## MgCuP [P63mc]
RPA@r2SCAN results
energy of formation: -0.48 eV/atom

## tetragonal Au<sub>3</sub>Zn<sub>2</sub> [I4/mmm]
r2SCAN+SOC results
remark: doubtful: it includes the strain energy of another functional's geometry
energy of formation: -0.19 eV/atom

## rock-salt scandium monoselenide
vdW-DF-cx results
energy of formation: -1.68 eV/atom

## pyrochlore cadmium pyrotantalate
DFT-PBEsol results
energy of formation: -2.28 eV/atom

## NbWMoO9 [P3m1]
DFT (r2SCAN) results
energy of formation: -2.19 eV/atom

## orthorhombic La<sub>2</sub>Cu<sub>3</sub>Si [Pmm2]
hybrid DFT (HSE06) results
energy of formation: -0.40 eV/atom

## orthorhombic Sb<sub>4</sub>GaP<sub>4</sub>As [Imm2]
DFT (LDA) results
remark: doubtful: it includes the strain energy of another functional's geometry
energy of formation: 0.28 eV/atom

## Cs2RuClBr5 [I4mm]
vdW-DF2 results
energy of formation: -1.65 eV/atom

## rhombohedral ScGaO<sub>3</sub> [R-3c]
WC results
energy of formation: -2.60 eV/atom

## orthorhombic TaNb<sub>3</sub>AsN<sub>3</sub> [Pmm2]
PET-OMat-S (machine-learned potential) results
energy of formation: -0.80 eV/atom

## Au4In7Pd [P-43m]
OFR2 results
energy of formation: -0.24 eV/atom

## monoclinic Li<sub>2</sub>CdSiS<sub>3</sub>Te [Cm]
MS1 results
energy of formation: -0.91 eV/atom

## orthorhombic Ag<sub>2</sub>SiTe<sub>3</sub> [Cmc2<sub>1</sub>]
DFT-PBEsol results
energy of formation: -0.02 eV/atom

## Ti2MoSi [Ama2]
hybrid DFT (HSE06) results
energy of formation: -0.49 eV/atom

## hexagonal CeHI<sub>2</sub> [P6<sub>3</sub>/mmc]
SCAN+rVV10 results
remark: doubtful: it includes the strain energy of another functional's geometry
energy of formation: -1.50 eV/atom

## monoclinic Sr<sub>2</sub>AlGeP [P2<sub>1</sub>/m]
DFT (LDA) results
remark: doubtful: it includes the strain energy of another functional's geometry
energy of formation: -0.84 eV/atom

## Cd2Hg2SSe2Te [Amm2]
hybrid DFT (HSE06) results
energy of formation: -0.46 eV/atom

## WTaAl2 [Cmmm]
SevenNet-0 (machine-learned potential) results
remark: doubtful: it relaxed to a cell whose proportions differ from the given one's by over 8%
energy of formation: -0.16 eV/atom

## HfRhPtIn [I-4m2]
DFT (r2SCAN) results
energy of formation: -0.87 eV/atom

## tetragonal Ti<sub>2</sub>FeIr<sub>2</sub>PtAl<sub>2</sub> [P-4m2]
DFT (r2SCAN) results
energy of formation: -0.91 eV/atom

## orthorhombic Sc<sub>3</sub>Zr<sub>3</sub>Ru<sub>3</sub>CuPt<sub>2</sub> [Imm2]
PET-OMat-S (machine-learned potential) results
energy of formation: -0.70 eV/atom

## monoclinic Ru<sub>2</sub>PtCuAl<sub>2</sub> [C2]
PET-OMat-S (machine-learned potential) results
energy of formation: -0.35 eV/atom

## Ga4P2AsSb [P-4m2]
DFT-PBEsol results
energy of formation: -0.26 eV/atom

## HfGeO4 [C2/m]
WC results
remark: doubtful: it includes the strain energy of another functional's geometry
energy of formation: -2.57 eV/atom

## monoclinic Sc<sub>2</sub>InGaN<sub>4</sub> [P2/m]
DFT-PBEsol results
energy of formation: -1.01 eV/atom

## monoclinic HfSnS<sub>3</sub>Se [Pm]
MS0 results
remark: doubtful: it includes the strain energy of another functional's geometry
energy of formation: -0.95 eV/atom

## tetragonal Ta<sub>5</sub>Mo<sub>2</sub> [I4/mmm]
PET-OMAD-S (machine-learned potential) results
energy of formation: -0.11 eV/atom

## tetragonal AgAuSn<sub>4</sub> [P4/mmm]
rVV10 results
energy of formation: -0.04 eV/atom

## trigonal RbInSbH [P3m1]
DFT (r2SCAN) results
energy of formation: -0.41 eV/atom

## Ta<sub>2</sub>GaC MAX phase
GAM results
energy of formation: -0.35 eV/atom

## PbCd3S4 [I-42m]
LAK results
remark: doubtful: it includes the strain energy of another functional's geometry
energy of formation: -0.83 eV/atom

## AlIn2AuO6 [P-1]
DFT (r2SCAN) results
energy of formation: -1.71 eV/atom